Simulation summary

## LiYGa4 [P-6m2]
r²SCAN results
incompressibility: 68 GPa

## LiGa$_2$IBr$_6$ [P1]
r2SCAN+rVV10 results
incompressibility: 8 GPa

## MgNiO$_2$ [R-3m]
r²SCAN results
incompressibility: 191 GPa

## LiTaN$_2$ [I4$_1$/amd]
r²SCAN results
incompressibility: 209 GPa